{"compound": "iron diantimonide", "space_group": "Pnnm", "system": "(001) facet, 6.2 Å film", "method": "GGA-PBEsol", "remark": "doubtful", "γ_surf [J m⁻²]": 1.3}